DFT results

| Formula | Symmetry | Case | Method | Remark | Result |
|---|---|---|---|---|---|
| IrMoTaTi | F-43m | (110) face, 8.9 Å film | HSE06 | - | mean density of states in a window of roughly ±0.2 eV centred on EF 0.473 states/eV per atom |
| Ti3N | R-3c | (10-10) face, 4.4 Å film | r²SCAN | - | mean density of states in a window of roughly ±0.2 eV centred on EF 0.833 states/eV per atom |
| MnNi2Al3 | - | (110) film, about 8 Å thick, with Zn for the outermost Al | GGA-PBEsol | - | mean density of states in a window of roughly ±0.2 eV centred on EF 0.685 states/eV per atom; maximum local spin moment 3.279 μ_B |
| Zn2LaMg2 | - | (100) film, about 9 Å thick (on the ordered crystal's own axes), with Y for the outermost La | HSE06 | - | mean density of states in a window of roughly ±0.2 eV centred on EF 0.556 states/eV per atom |
| Sc5SiTe4 | I4/m | (100) face, 9.1 Å film | r2SCAN+D3(BJ)-ATM | - | mean density of states in a window of roughly ±0.2 eV centred on EF 0.594 states/eV per atom |
| Co2LaAsN | Cmcm | (100) face, 7.5 Å film | GGA-PBEsol | - | mean density of states in a window of roughly ±0.2 eV centred on EF 0.754 states/eV per atom; spin polarisation near the Fermi level -9.91 %; maximum local spin moment 0.697 μ_B |
| ZnZr4Hf | P4/mmm | (110) face, 8.9 Å film | optB88-vdW | - | mean density of states in a window of roughly ±0.2 eV centred on EF 1.470 states/eV per atom |
| AlMo | Fd-3m | - | LDA | - | mean density of states in a window of roughly ±0.2 eV centred on EF 0.289 states/eV per atom |
| CaMgPt2Al2 | P-3m1 | - | MS-B86bl | - | mean density of states in a window of roughly ±0.2 eV centred on EF 0.391 states/eV per atom |
| MoVNb2 | F-43m | (110) face, 8.9 Å film | r²SCAN | - | mean density of states in a window of roughly ±0.2 eV centred on EF 1.068 states/eV per atom |
| SnGaTe | R-3m | sheet, 2 layers | vdW-DF3-opt1 | - | mean density of states in a window of roughly ±0.2 eV centred on EF 0.135 states/eV per atom |
| Al2Zn2Mg | I4/mmm | (100) face, 7.7 Å film | HSE06 | doubtful | mean density of states in a window of roughly ±0.2 eV centred on EF 0.322 states/eV per atom |